SiH2I2 on the hydroxylated (111) surface of cubic bixbyite In2O3, 3.4 bridging OH nm⁻², coverage 0.56 per nm², reacted: split into SiH2 (on O) and 2 × I (on In), 2 I-Si bonds opened
functional: rev-vdW-DF2//r2SCAN+rVV10
remark: not checked against measurements; other products may be lower
ΔE_ads, reactive, from the gas phase (exothermic < 0): -3.17 eV